Simulation summary

According to DFT-r2SCAN, an O atom (bonded to 2 Ga and 1 Zn; to 1 In, 2 Ga and 1 Zn without the defect; 3.92 Å from the defect) at an O vacancy holding one H (charge -1; as H on metal; the missing O was bonded to 2 In and 1 Zn; nearest metals Zn at 1.7 Å, In at 1.7 Å, In at 2.3 Å, Zn at 3.2 Å and In at 3.3 Å) in amorphous InGaZnO4 with a low mass density of 5.53 g cm⁻³ (remark: such values missed their lab check; a learned potential made the glass; metals trap two of the electrons, and in HSE06 such forms are almost never as stable as charge +1; the sign means little, as η is near 1) has a ¹⁷O QCC (C_Q) of 2.63 MHz and a ηQ of 0.94.